Computed values

Formula & Symmetry & System & Functional & Volume [Å³/atom] \\
\hline
monoclinic Zr$_3$S$_3$SeTe$_2$ & Cm, no. 8 & -1.5% biaxial strain in the (001) plane & rVV10 & 26.3 \\
monoclinic AuPS$_2$ & Cm, no. 8 & - & rVV10 & 22.5 \\